Calculated properties

We ran PBEsol on HSE06 geometries on Sr on the Al site (Sr_{Al}) in aluminium nitride (charge +2, spin 3/2, about Cs symmetry, nucleus: N with 4 Al at 1.85 to 1.91 Å, 2.78 Å from the atom with the most spin, mean of 2 alike) (remark: the ground state is unsure; the sign means little, as η is near 1) and found that its ¹⁴N quadrupole coupling constant e²qQ/h is 0.14 MHz.